{"formula": "LaInCdTeSe₂", "sg": "Pm, monoclinic", "xc": "r2SCAN+rVV10", "effective mass of electrons [m0]": 0.31}